Relaxed structures from a DFT study of interstitial B in Ga7AlAs8 (F-43m)

They can include metastable forms and reference structures, such as a clean host or a free molecule. Learned potentials proposed many of the starting structures, and made any amorphous part.

A periodic cell (Al4As32BGa28, charge +3), relaxed in r2SCAN with forces of up to 0.13 eV/Å left:
65
Lattice="0 11.3396 0 -11.3396 0 0 0 0 11.3396" pbc="T T T"
Ga -11.334 0.002 0.002
Al -5.672 0.01 0.02
Ga -8.516 2.819 0.02
Ga -2.862 2.814 0.004
Ga -5.709 5.626 0.028
Al -11.326 5.666 0.02
Ga -8.524 8.474 0.003
Ga -2.808 8.528 0.011
As -7.082 1.437 1.439
As -1.408 1.429 1.403
As -4.255 4.246 1.424
As -9.899 4.255 1.437
As -7.089 7.083 1.422
As -1.442 7.073 1.431
As -9.908 9.928 1.405
As -4.262 9.896 1.43
Ga -8.508 0.018 2.826
Ga -2.855 0.031 2.785
Ga -11.317 2.828 2.824
Ga -11.305 8.48 2.786
Ga -5.666 2.862 2.874
Ga -2.837 5.623 2.861
Ga -8.476 5.674 2.871
Ga -5.713 8.503 2.861
As -1.394 4.246 4.239
As -7.09 9.942 4.241
As -1.362 9.974 4.156
As -9.889 1.447 4.253
As -4.249 1.413 4.254
As -9.923 7.088 4.256
As -6.983 4.358 4.358
As -4.454 6.885 4.364
Ga -5.692 0.013 5.645
Ga -2.838 2.872 5.616
Ga -11.327 5.645 5.645
B -5.773 5.567 5.597
Ga -8.465 8.5 5.617
Ga -2.725 8.611 5.595
Al -11.311 0.027 5.672
Ga -8.47 2.867 5.678
As -4.453 4.355 6.901
As -6.979 6.884 6.898
Al -4.35 6.984 6.937
As -7.087 1.408 7.087
As -1.444 1.435 7.065
As -9.929 4.25 7.085
As -1.418 7.092 7.079
As -9.902 9.895 7.066
As -4.245 9.919 7.077
Ga -8.533 0.006 8.49
Ga -2.802 0.016 8.525
Ga -11.332 2.803 8.489
Ga -5.718 2.848 8.51
Ga -8.485 5.617 8.507
Ga -11.319 8.534 8.526
Ga -2.772 5.635 8.583
Ga -5.697 8.566 8.584
As -9.926 1.413 9.928
As -4.265 1.421 9.9
As -7.103 4.233 9.944
As -1.401 4.198 9.943
As -9.913 7.068 9.897
As -4.266 7.07 9.95
As -7.139 9.934 9.941
As -1.406 9.93 9.928

A periodic cell (Al4As32BGa28, charge +1), relaxed in r2SCAN with forces of up to 0.12 eV/Å left:
65
Lattice="0 11.3396 0 -11.3396 0 0 0 0 11.3396" pbc="T T T"
Ga -5.637 5.702 0.001
Ga -2.787 8.553 0.005
As -1.352 1.257 1.25
As -10.082 9.985 1.254
Ga -9.942 1.383 1.399
As -7.056 1.407 1.411
As -4.235 4.23 1.404
As -9.933 4.285 1.409
As -7.108 7.105 1.405
As -1.433 7.076 1.412
As -4.264 9.907 1.41
Ga -5.66 2.842 2.838
Ga -8.498 5.68 2.837
Ga -2.863 5.683 2.832
Ga -5.653 8.474 2.832
Ga -0.035 8.513 2.808
Ga -2.827 11.306 2.804
Ga -0.111 2.894 2.887
Ga -8.44 11.222 2.895
As -4.235 1.415 4.23
As -7.091 4.249 4.247
As -9.924 7.104 4.232
As -1.427 9.915 4.248
As -9.936 1.402 4.278
As -1.474 4.314 4.304
As -4.26 7.076 4.262
As -7.019 9.861 4.31
Ga -8.501 2.839 5.672
Ga -2.86 2.83 5.676
Al -5.679 5.659 5.666
Ga -0.002 5.709 5.707
Ga -8.509 8.478 5.678
Ga -2.838 8.5 5.668
Ga -5.627 11.338 5.709
Al -0.023 11.317 5.678
As -7.113 1.408 7.101
As -1.435 1.414 7.066
As -9.931 4.228 7.102
As -4.257 4.258 7.08
As -7.081 7.081 7.08
As -1.42 7.129 7.126
As -9.925 9.905 7.066
As -4.209 9.917 7.126
Ga -2.788 0.009 8.547
Ga -5.659 2.825 8.47
Ga -0.047 2.8 8.509
Ga -8.513 5.68 8.472
Ga -2.838 5.674 8.498
Ga -5.667 8.502 8.498
Ga -11.331 8.553 8.549
Ga -8.543 11.295 8.51
As -4.276 1.405 9.906
As -7.038 4.3 9.859
As -1.425 4.253 9.91
As -9.934 7.064 9.906
As -4.215 7.126 9.92
As -7.088 9.916 9.91
As -10.107 1.236 9.989
As -1.282 10.06 10.04
Ga -8.451 2.892 11.226
Ga -2.83 2.803 11.284
Al -0.025 5.677 11.327
Ga -8.536 8.509 11.284
Al -5.665 11.316 11.327
B -0.06 11.284 11.299

A periodic cell (Al4As32BGa28, charge -1), relaxed in r2SCAN with forces of up to 0.16 eV/Å left:
65
Lattice="0 11.3396 0 -11.3396 0 0 0 0 11.3396" pbc="T T T"
Ga -0.144 0.023 0.103
Al -4.871 0.525 0.842
As -4.335 9.48 1.194
As -9.934 4.209 1.388
As -4.297 4.325 1.368
As -1.378 7.041 1.385
As -7.205 7.087 1.363
As -9.925 9.956 1.388
As -7.057 1.487 1.461
As -1.602 1.587 1.486
B -3.454 1.091 2.374
Ga -8.496 0.035 2.807
Ga -8.581 5.68 2.794
Ga -2.854 5.681 2.804
Ga -5.755 8.379 2.825
Ga -11.272 8.458 2.782
Ga -2.906 10.555 2.768
Ga -0.017 2.853 2.852
Ga -5.819 3.064 2.875
As -4.236 1.741 4.131
As -9.902 7.106 4.242
As -7.042 9.962 4.201
As -9.93 1.424 4.25
As -1.394 4.322 4.253
As -7.206 4.389 4.305
As -4.275 7.055 4.269
As -1.302 9.761 4.306
Ga -5.577 0.121 5.539
Ga -8.476 8.557 5.637
Al -0.013 0.024 5.661
Ga -8.514 2.84 5.681
Ga -2.802 2.915 5.676
Ga -11.325 5.718 5.676
Al -5.7 5.694 5.711
Ga -2.858 8.47 5.693
As -4.263 9.972 7.037
As -7.09 1.401 7.066
As -1.43 1.432 7.078
As -4.283 4.23 7.082
As -9.928 4.262 7.088
As -7.093 7.144 7.089
As -1.431 7.094 7.099
As -9.934 9.938 7.054
Ga -2.871 5.651 8.436
Ga -2.857 0.014 8.508
Ga -11.331 2.831 8.502
Ga -5.694 2.804 8.52
Ga -8.507 5.7 8.49
Ga -11.326 8.519 8.493
Ga -5.76 8.639 8.517
Ga -8.486 11.262 8.548
As -1.379 4.335 9.842
As -4.309 7.055 9.772
As -9.982 1.376 9.95
As -7.106 4.255 9.909
As -9.911 7.115 9.919
As -1.436 9.915 9.913
As -4.25 1.422 9.957
As -6.948 10.125 10.031
Ga -2.827 2.976 11.217
Ga -2.784 8.294 11.164
Ga -8.456 8.63 11.21
Ga -8.503 2.794 11.309
Al -11.297 5.66 11.309
Ga -5.705 5.734 11.305

A periodic cell (Al4As32BGa28, atomic moments summing to 0.6 μB), relaxed in r2SCAN with forces of up to 0.23 eV/Å left:
65
Lattice="0 11.3396 0 -11.3396 0 0 0 0 11.3396" pbc="T T T"
Ga -0.105 0 0.029
Al -4.985 0.521 0.714
As -4.312 9.572 1.294
As -9.944 4.212 1.4
As -4.288 4.319 1.371
As -7.188 7.083 1.375
As -1.388 7.058 1.403
As -9.939 9.957 1.393
As -7.097 1.492 1.465
As -1.574 1.52 1.484
B -3.55 1.236 2.195
Ga -8.511 0.023 2.814
Ga -5.8 3.03 2.845
Ga -8.568 5.67 2.81
Ga -2.848 5.676 2.808
Ga -11.283 8.474 2.798
Ga -2.788 10.686 2.764
Ga -0.02 2.848 2.873
Ga -5.755 8.379 2.851
As -4.221 1.616 4.114
As -9.915 7.096 4.248
As -7.082 9.932 4.209
As -9.927 1.426 4.252
As -1.409 4.303 4.253
As -7.165 4.371 4.312
As -4.271 7.046 4.263
As -1.296 9.807 4.349
Ga -5.622 0.049 5.557
Al -11.307 0.039 5.704
Ga -8.518 2.851 5.67
Ga -2.798 2.877 5.661
Ga -11.333 5.699 5.67
Al -5.687 5.699 5.725
Ga -8.496 8.524 5.659
Ga -2.867 8.461 5.684
As -7.083 1.418 7.043
As -4.256 9.954 7.036
As -1.425 1.428 7.081
As -4.273 4.217 7.071
As -9.93 4.267 7.086
As -7.091 7.143 7.108
As -1.424 7.09 7.087
As -9.914 9.925 7.087
Ga -2.86 5.651 8.438
Ga -2.854 0.009 8.487
Ga -5.699 2.819 8.506
Ga 0 2.843 8.494
Ga -8.512 5.698 8.492
Ga -11.335 8.512 8.496
Ga -5.736 8.622 8.535
Ga -8.46 11.287 8.544
As -4.299 7.049 9.813
As -9.972 1.4 9.929
As -4.234 1.442 9.918
As -7.114 4.253 9.904
As -1.367 4.342 9.863
As -9.912 7.119 9.917
As -1.455 9.909 9.904
As -6.944 10.112 10.042
Ga -2.839 2.972 11.214
Ga -2.798 8.329 11.211
Ga -8.463 8.617 11.232
Ga -8.518 2.816 11.31
Al -11.295 5.682 11.332
Ga -5.716 5.715 11.31

A periodic cell (Al4As32BGa28, charge +2, atomic moments summing to 0.6 μB), relaxed in r2SCAN with forces of up to 0.24 eV/Å left:
65
Lattice="0 11.3396 0 -11.3396 0 0 0 0 11.3396" pbc="T T T"
Ga -5.639 5.699 0
Ga -2.803 8.537 0.009
As -1.338 1.221 1.225
As -10.118 10.001 1.225
Ga -9.97 1.362 1.349
As -7.06 1.422 1.407
As -4.233 4.23 1.402
As -9.918 4.28 1.408
As -7.109 7.106 1.402
As -1.425 7.083 1.417
As -4.257 9.915 1.418
Ga -5.654 2.854 2.848
Ga -8.486 5.686 2.848
Ga -2.866 5.686 2.827
Ga -5.652 8.472 2.827
Ga -0.042 8.522 2.83
Ga -2.817 11.298 2.83
Ga -0.062 2.892 2.898
Ga -8.444 11.275 2.902
As -4.236 1.412 4.233
As -9.928 7.103 4.234
As -9.934 1.405 4.295
As -7.086 4.254 4.252
As -1.477 4.288 4.283
As -4.262 7.077 4.264
As -7.049 9.861 4.285
As -1.426 9.913 4.269
Ga -5.647 -0.001 5.69
Ga -2.853 2.822 5.681
Ga -8.487 2.852 5.683
Al -5.677 5.663 5.67
Ga 0 5.69 5.69
Ga -8.518 8.486 5.681
Ga -2.844 8.495 5.676
Al -0.028 11.312 5.696
As -7.106 1.408 7.104
As -1.428 1.414 7.085
As -9.931 4.231 7.104
As -4.249 4.26 7.076
As -7.08 7.091 7.078
As -1.419 7.11 7.11
As -9.925 9.911 7.085
As -4.228 9.921 7.11
Ga -2.805 0.004 8.541
Ga -5.642 2.821 8.468
Ga -0.044 2.821 8.525
Ga -8.519 5.697 8.468
Ga -2.836 5.676 8.496
Ga -11.335 8.534 8.54
Ga -5.663 8.504 8.497
Ga -8.518 11.296 8.524
As -7.036 4.303 9.84
As -4.264 1.408 9.919
As -1.419 4.267 9.915
As -9.93 7.075 9.919
As -4.22 7.119 9.914
As -7.074 9.92 9.914
As -10.131 1.208 10.01
As -1.316 10.023 10.02
Ga -8.429 2.913 11.24
Ga -2.813 2.82 11.283
Al -0.025 5.684 11.328
Ga -8.519 8.526 11.284
B -0.102 11.24 11.265
Al -5.657 11.314 11.328

A periodic cell (Al4As32BGa28, charge +2, atomic moments summing to 0.5 μB), relaxed in r2SCAN with forces of up to 0.16 eV/Å left:
65
Lattice="0 11.3396 0 -11.3396 0 0 0 0 11.3396" pbc="T T T"
Al -5.675 0.028 0.034
Ga -8.509 2.826 0.013
Ga -2.842 2.807 0.004
Al -11.309 5.663 0.034
Ga -5.685 5.651 0.008
Ga -8.53 8.495 0.003
As -1.406 1.418 1.409
As -4.251 4.241 1.405
As -7.096 7.086 1.404
As -1.446 7.074 1.426
As -9.919 9.931 1.409
As -4.262 9.894 1.426
As -7.085 1.453 1.453
As -9.882 4.252 1.452
Ga -8.507 0.014 2.829
Ga -2.843 0.011 2.789
Ga -11.322 2.83 2.829
Ga -2.845 5.617 2.848
Ga -11.326 8.492 2.787
Ga -5.72 8.493 2.846
Ga -5.662 2.88 2.877
Ga -8.457 5.676 2.877
As -4.251 1.403 4.237
As -1.4 4.246 4.245
As -9.934 7.086 4.237
As -7.09 9.936 4.245
As -1.363 9.972 4.177
As -9.887 1.449 4.255
As -4.436 6.902 4.336
As -6.955 4.382 4.375
Ga -2.844 2.848 5.611
B -5.741 5.596 5.626
Ga -8.488 8.492 5.61
Ga -2.759 8.578 5.563
Al -11.309 0.027 5.675
Ga -5.684 0.012 5.655
Ga -8.46 2.877 5.675
Ga -11.326 5.654 5.655
As -4.418 4.334 6.924
As -7.002 6.918 6.924
Al -4.336 7 6.974
As -7.095 1.409 7.084
As -1.441 1.431 7.072
As -9.929 4.242 7.084
As -1.421 7.081 7.078
As -9.905 9.893 7.071
As -4.257 9.916 7.077
Ga -8.536 0.008 8.496
Ga -2.822 0.01 8.515
Ga -11.328 2.8 8.498
Ga -5.714 2.845 8.5
Ga -8.491 5.622 8.5
Ga -11.327 8.515 8.516
Ga -2.772 5.572 8.566
Ga -5.764 8.565 8.566
As -9.924 1.411 9.929
As -4.262 1.427 9.904
As -7.095 4.241 9.938
As -9.909 7.074 9.903
As -4.264 7.073 9.911
As -1.415 9.922 9.918
As -1.363 4.193 9.965
As -7.145 9.973 9.964
Ga -2.825 8.513 11.336
Ga -0.001 11.336 11.334

A periodic cell (Al4As32BGa28, charge +1), relaxed in r2SCAN with forces of up to 0.37 eV/Å left:
65
Lattice="0 11.3396 0 -11.3396 0 0 0 0 11.3396" pbc="T T T"
Ga -8.43 2.857 0.048
Ga -2.726 2.883 0.049
Al -11.29 5.72 0.041
Ga -11.271 0.085 0.051
As -7.018 1.412 1.424
As -4.228 4.235 1.387
As -9.886 4.267 1.436
As -7.067 7.085 1.412
As -1.396 7.126 1.418
As -9.918 9.923 1.385
As -4.21 9.939 1.448
As -1.344 1.468 1.486
Ga -8.557 0.017 2.78
Ga -2.785 0.019 2.841
Ga -5.622 2.844 2.847
Ga -2.796 5.601 2.78
Ga -8.478 5.675 2.843
Ga -11.304 8.519 2.837
Ga -5.643 8.495 2.817
Ga -11.27 2.87 2.907
As -4.235 6.969 4.165
As -7.169 9.917 4.152
As -9.917 1.402 4.319
As -4.191 1.431 4.276
As -7.066 4.243 4.254
As -1.399 4.236 4.307
As -9.915 7.083 4.257
As -1.366 9.956 4.267
Ga -5.807 0.087 5.5
Ga -2.725 8.353 5.49
Ga -8.467 2.837 5.689
Al -5.659 5.639 5.682
Ga -11.322 5.682 5.695
Ga -8.501 8.493 5.673
Al -0.011 0.007 5.783
Ga -2.787 2.797 5.786
As -4.889 9.263 6.375
As -7.017 1.443 7.127
As -9.932 4.222 7.092
As -4.2 4.282 7.112
As -7.177 6.971 7.109
As -1.377 7.136 7.123
As -9.86 9.948 7.107
As -1.449 1.349 7.346
Ga -3.647 10.505 7.745
Ga -8.449 0.019 8.521
Ga -5.528 2.819 8.542
Ga -2.779 5.687 8.523
Ga -11.334 8.624 8.528
Ga -11.286 2.854 8.573
Ga -8.557 5.606 8.55
Ga -5.784 8.356 8.565
B -2.516 0.309 8.888
As -3.99 1.398 9.935
As -7.024 4.236 9.936
As -9.922 7.135 9.934
As -4.189 7.119 9.934
As -7.02 9.952 9.933
As -1.407 10.169 9.923
As -9.836 1.451 9.959
As -1.346 4.307 9.958
Al -5.556 0.021 11.333
Ga -5.632 5.689 11.338
Ga -8.461 8.519 11.335
Ga -2.779 8.6 11.328

A periodic cell (Al4As32BGa28, atomic moments summing to 0.5 μB), relaxed in r2SCAN with forces of up to 0.24 eV/Å left:
65
Lattice="0 11.3396 0 -11.3396 0 0 0 0 11.3396" pbc="T T T"
Ga -5.652 5.679 0.018
Ga -8.464 8.515 0
Ga -2.831 8.512 0.006
Al -11.318 5.742 0.089
As -10.3 3.472 0.766
As -1.467 1.345 1.426
As -4.21 4.273 1.414
As -7.051 7.119 1.431
As -9.902 9.927 1.419
As -4.245 9.91 1.414
As -6.975 1.365 1.466
As -1.41 7.155 1.454
B -9.918 5.04 1.741
Ga -5.629 2.895 2.849
Ga -2.821 5.717 2.834
Ga -5.646 8.517 2.842
Ga -8.484 11.334 2.836
Ga -2.867 11.321 2.843
Ga -0.062 2.744 2.891
Ga -8.522 5.848 2.93
Ga -11.323 8.558 2.883
As -7.089 4.306 4.232
As -1.365 4.304 4.242
As -9.885 1.422 4.269
As -4.226 1.452 4.26
As -4.25 7.091 4.268
As -7.052 9.94 4.268
As -1.419 9.96 4.276
As -9.884 7.229 4.357
Al -11.324 0.018 5.69
Ga -5.623 0.018 5.67
Ga -8.452 2.861 5.66
Ga -2.779 2.853 5.666
Ga -11.29 5.731 5.679
Al -5.664 5.668 5.674
Ga -2.815 8.507 5.671
Ga -8.445 8.558 5.739
As -7.051 1.42 7.076
As -1.376 1.453 7.104
As -9.891 4.27 7.074
As -4.229 4.26 7.062
As -7.052 7.085 7.115
As -1.41 7.094 7.104
As -9.91 9.924 7.09
As -4.224 9.926 7.09
Ga -8.453 11.281 8.442
Ga -2.805 0.017 8.495
Ga -5.613 2.828 8.488
Ga -11.293 2.88 8.523
Ga -8.495 5.671 8.515
Ga -2.834 5.663 8.502
Ga -11.321 8.503 8.515
Ga -5.632 8.507 8.511
As -9.867 1.315 9.811
As -4.215 1.42 9.929
As -7.036 4.251 9.909
As -1.39 4.321 9.933
As -9.897 7.089 9.947
As -4.236 7.086 9.925
As -7.049 9.922 9.917
As -1.414 9.921 9.92
Ga -8.258 2.565 11.17
Ga -2.787 2.851 11.329
Ga -11.315 11.329 11.325
Al -5.615 11.318 11.332

A periodic cell (Al4As32BGa28, atomic moments summing to 0.6 μB), relaxed in r2SCAN with forces of up to 0.18 eV/Å left:
65
Lattice="0 11.3396 0 -11.3396 0 0 0 0 11.3396" pbc="T T T"
Ga -8.504 2.833 0.048
Ga -2.833 2.864 0.027
Ga -5.678 5.656 0.041
Ga -8.47 8.506 0.032
Al -0.021 5.61 0.079
Al -5.73 11.318 0.077
As -1.393 1.425 1.403
As -4.258 4.244 1.447
As -7.091 7.077 1.447
As -1.42 7.093 1.419
As -9.911 9.947 1.404
As -4.247 9.92 1.415
As -7.131 1.4 1.49
As -9.935 4.209 1.49
Ga -2.838 0.031 2.802
Ga -2.833 5.66 2.828
Ga -11.307 8.502 2.801
Ga -5.674 8.505 2.826
Ga -11.283 2.74 2.947
Ga -5.688 2.835 2.862
Ga -8.501 5.65 2.864
Ga -8.599 0.056 2.951
As -4.36 6.978 4.213
As -1.447 9.891 4.171
As -4.224 1.439 4.257
As -7.134 4.202 4.294
As -1.389 4.286 4.263
As -9.901 7.112 4.256
As -7.049 9.949 4.26
As -10.131 1.209 4.477
Ga -2.903 8.434 5.452
Ga -8.6 2.734 5.631
Ga -5.604 0.004 5.689
Ga -2.834 2.896 5.661
Al -5.726 5.612 5.712
Ga -11.335 5.734 5.692
Ga -8.441 8.504 5.656
Al -0.613 10.722 6.311
As -7.047 1.434 7.082
As -1.438 1.528 7.131
As -9.903 4.285 7.08
As -4.24 4.282 7.112
As -7.059 7.099 7.111
As -9.807 9.898 7.132
As -1.458 7.246 7.155
As -4.095 9.882 7.153
B -1.885 9.445 7.631
Ga -8.444 0.04 8.523
Ga -11.302 2.895 8.521
Ga -5.675 2.874 8.521
Ga -8.466 5.661 8.52
Ga -2.834 5.718 8.53
Ga -5.622 8.506 8.527
Ga -2.903 0.261 8.585
Ga -11.067 8.432 8.589
As -1.467 9.869 9.78
As -9.901 1.439 9.917
As -1.419 4.273 9.932
As -7.068 9.919 9.93
As -4.363 1.481 10.05
As -7.091 4.248 9.957
As -4.273 7.068 9.97
As -9.851 6.972 10.055
Ga -11.335 0.003 11.292
Ga -2.837 8.501 11.324

A periodic cell (Al4As32BGa28, charge -1), relaxed in r2SCAN with forces of up to 0.17 eV/Å left:
65
Lattice="0 11.3396 0 -11.3396 0 0 0 0 11.3396" pbc="T T T"
Al -5.722 0.017 -0.001
Ga -2.821 2.85 0.001
Ga -5.675 5.656 0.011
Ga -2.837 8.546 0.066
As -1.391 1.433 1.404
As -9.917 4.283 1.431
As -4.25 4.253 1.426
As -7.085 7.099 1.422
As -1.413 7.1 1.388
As -9.899 9.956 1.419
As -4.303 9.95 1.424
As -7.13 1.387 1.475
Ga -2.844 0.033 2.783
Ga -11.326 2.845 2.835
Ga -5.684 2.838 2.826
Ga -8.487 5.682 2.842
Ga -2.797 5.67 2.823
Ga -0.062 8.56 2.757
Ga -5.65 8.489 2.857
Ga -8.489 11.247 2.976
As -10.118 7.024 4.129
As -4.18 1.496 4.211
As -4.197 7.081 4.241
As -1.462 9.96 4.214
As -9.938 1.419 4.284
As -1.424 4.24 4.267
As -7.083 4.262 4.269
As -6.92 9.858 4.43
Al -0.191 0.144 5.639
Al -5.598 5.655 5.641
Ga -5.532 0.131 5.658
Ga -8.5 2.83 5.695
Ga -2.864 2.9 5.712
Ga -0.05 5.637 5.7
Ga -2.83 8.539 5.683
Ga -9.342 8.565 5.732
B -7.453 8.925 6.249
As -7.09 1.38 7.088
As -1.442 1.562 7.135
As -4.299 4.246 7.128
As -9.882 4.303 7.102
As -1.455 7.076 7.11
As -6.768 7.203 7.076
As -4.184 9.979 7.128
As -10.362 10.148 7.212
Ga -7.936 10.447 7.662
Ga -8.395 5.802 8.419
Ga -2.775 0.05 8.537
Ga -2.824 5.625 8.527
Ga -11.221 2.827 8.6
Ga -5.716 2.806 8.551
Ga -0.135 8.508 8.607
Ga -5.446 8.478 8.651
As -9.731 1.324 9.788
As -7.115 4.275 9.932
As -1.38 4.252 9.93
As -9.906 7.119 9.893
As -7.031 9.88 9.89
As -4.261 1.421 9.956
As -4.138 7.034 10.033
As -1.429 9.983 10.04
Ga -11.223 0.138 11.29
Ga -8.59 2.792 11.329
Al -11.313 5.691 11.323
Ga -8.489 8.53 11.325

A periodic cell (Al4As32BGa28, charge -1, atomic moments summing to 1.1 μB), relaxed in r2SCAN with forces of up to 0.22 eV/Å left:
65
Lattice="0 11.3396 0 -11.3396 0 0 0 0 11.3396" pbc="T T T"
Ga -11.331 0.064 0.025
Al -5.601 0.225 0.03
Ga -8.515 2.891 0.049
Al -0.042 5.674 0.017
Ga -2.849 8.555 0.003
Ga -5.676 5.74 0.064
As -1.464 1.478 1.389
As -1.426 7.126 1.426
As -9.926 9.962 1.432
As -4.252 10.006 1.406
As -7.117 1.484 1.485
As -9.947 4.298 1.453
As -4.262 4.312 1.463
As -7.11 7.152 1.456
Ga -2.805 0.025 2.838
Ga -0.025 2.847 2.835
Ga -2.832 5.684 2.836
Ga -11.332 8.534 2.833
Ga -5.667 8.579 2.837
Ga -8.507 0.029 2.856
Ga -5.678 2.899 2.882
Ga -8.5 5.699 2.865
As -9.93 1.439 4.249
As -4.289 7.05 4.208
As -4.243 1.435 4.265
As -7.106 4.287 4.308
As -1.422 4.272 4.27
As -9.927 7.114 4.269
As -1.401 9.932 4.26
As -7.078 9.981 4.286
Ga -2.793 8.378 5.552
Al -11.297 0.006 5.659
Ga -5.636 0.038 5.731
Ga -8.515 2.827 5.702
Ga -2.845 2.852 5.692
Ga -11.328 5.673 5.685
Al -5.672 5.679 5.722
Ga -8.489 8.529 5.676
As -4.181 9.767 6.935
As -1.325 1.469 7.046
As -9.923 4.268 7.106
As -4.251 4.258 7.143
As -7.082 7.124 7.113
As -1.396 7.087 7.093
As -9.888 9.954 7.105
As -7.037 1.511 7.153
Ga -2.548 11.127 8.268
Ga -8.449 0.03 8.528
Ga -8.517 5.711 8.513
Ga -2.809 5.678 8.529
Ga -11.283 8.497 8.505
Ga -5.658 8.563 8.535
Ga -11.337 2.884 8.563
Ga -5.594 2.925 8.741
As -4.713 0.44 8.954
As -9.898 1.454 9.944
As -9.939 7.072 9.946
As -4.247 7.113 9.937
As -1.326 9.899 9.945
As -1.472 4.228 9.988
As -7.13 4.357 9.991
As -7.072 9.967 10.017
B -4.57 1.858 10.349
Ga -3.045 2.797 11.317
Ga -8.53 8.531 11.338

A periodic cell (Al4As32BGa28, charge -1), relaxed in r2SCAN with forces of up to 0.20 eV/Å left:
65
Lattice="0 11.3396 0 -11.3396 0 0 0 0 11.3396" pbc="T T T"
Ga -5.67 5.678 0.021
Al -11.331 5.837 0.231
As -10.28 3.356 0.658
As -1.436 1.371 1.445
As -4.212 4.277 1.414
As -7.089 7.088 1.442
As -1.51 7.251 1.44
As -9.885 9.934 1.419
As -4.269 9.93 1.433
As -6.918 1.334 1.495
B -10.072 5 1.666
Ga -8.474 0.002 2.846
Ga -11.293 2.828 2.836
Ga -8.592 5.682 2.842
Ga -2.823 5.732 2.829
Ga -5.663 8.494 2.84
Ga -2.844 11.33 2.837
Ga -5.608 2.89 2.871
Ga -11.335 8.559 2.86
As -7.074 4.298 4.241
As -1.342 4.32 4.217
As -9.871 1.446 4.268
As -4.208 1.446 4.266
As -4.249 7.093 4.286
As -9.887 7.175 4.283
As -7.056 9.925 4.272
As -1.408 9.968 4.282
Al -11.321 0.046 5.683
Ga -5.617 0.011 5.665
Ga -8.44 2.862 5.676
Ga -2.763 2.875 5.651
Ga -11.283 5.737 5.677
Al -5.666 5.673 5.692
Ga -8.481 8.514 5.692
Ga -2.806 8.514 5.677
As -9.92 9.901 7.05
As -7.034 1.418 7.077
As -1.367 1.484 7.111
As -9.886 4.276 7.09
As -4.207 4.273 7.07
As -7.076 7.087 7.117
As -1.416 7.085 7.106
As -4.216 9.935 7.1
Ga -8.455 11.257 8.394
Ga -2.786 0.034 8.501
Ga -5.607 2.844 8.49
Ga -11.322 8.499 8.512
Ga -5.648 8.51 8.507
Ga -11.278 2.889 8.567
Ga -8.5 5.669 8.556
Ga -2.818 5.657 8.55
As -9.844 1.286 9.779
As -4.207 1.436 9.931
As -7.05 4.215 9.934
As -4.259 7.094 9.924
As -7.051 9.936 9.909
As -1.407 9.928 9.922
As -1.336 4.349 10.002
As -9.925 7.094 9.963
Ga -8.242 2.499 11.235
Ga -11.302 0.009 11.329
Ga -2.768 2.859 11.338
Ga -8.464 8.509 11.33
Ga -2.895 8.567 11.332
Al -5.603 11.322 11.327

A periodic cell (Al4As32BGa28, atomic moments summing to 0.5 μB), relaxed in r2SCAN with forces of up to 0.38 eV/Å left:
65
Lattice="0 11.3396 0 -11.3396 0 0 0 0 11.3396" pbc="T T T"
Ga 0 0.065 0.024
Ga -8.518 2.876 0.009
Al -0.018 5.667 0.024
Ga -8.573 8.496 0.011
Ga -2.838 8.502 0.012
Al -5.746 11.274 0.028
Ga -2.91 3.016 0.082
Ga -5.676 5.747 0.065
As -7.052 1.478 1.398
As -1.462 1.488 1.4
As -9.931 4.269 1.445
As -1.412 7.102 1.438
As -9.929 9.965 1.433
As -4.237 9.951 1.424
As -4.259 4.389 1.53
As -7.117 7.148 1.454
Ga -8.478 0.033 2.826
Ga -2.821 0.038 2.837
Ga -0.009 2.84 2.845
Ga -11.328 8.526 2.839
Ga -5.66 2.889 2.864
Ga -8.502 5.685 2.854
Ga -2.818 5.724 2.904
Ga -5.672 8.554 2.854
As -9.918 1.422 4.243
As -1.413 9.933 4.242
As -4.256 1.437 4.265
As -7.103 4.264 4.285
As -1.412 4.259 4.283
As -9.92 7.1 4.267
As -4.277 7.086 4.251
As -7.079 9.975 4.279
Ga -2.815 8.444 5.597
Ga -5.661 0.048 5.717
Ga -8.516 2.827 5.686
Ga -2.837 2.832 5.689
Ga -11.327 5.67 5.687
Al -5.68 5.677 5.691
Ga -8.49 8.521 5.668
Al -11.319 11.337 5.654
As -4.224 9.812 6.977
As -1.383 1.415 7.08
As -7.067 1.498 7.143
As -9.922 4.254 7.104
As -4.24 4.274 7.103
As -7.097 7.091 7.098
As -1.397 7.102 7.083
As -9.905 9.937 7.083
Ga -2.59 11.039 8.319
Ga -8.483 0.016 8.504
Ga -11.338 2.845 8.534
Ga -8.535 5.704 8.515
Ga -2.818 5.694 8.504
Ga -11.282 8.489 8.503
Ga -5.674 8.51 8.505
Ga -5.683 3.001 8.626
As -4.626 0.619 9.26
As -9.908 1.433 9.93
As -1.417 4.281 9.934
As -9.953 7.063 9.943
As -4.255 7.098 9.927
As -7.138 4.364 9.993
As -7.165 9.863 9.951
As -1.322 9.862 9.975
B -4.306 2.183 10.24
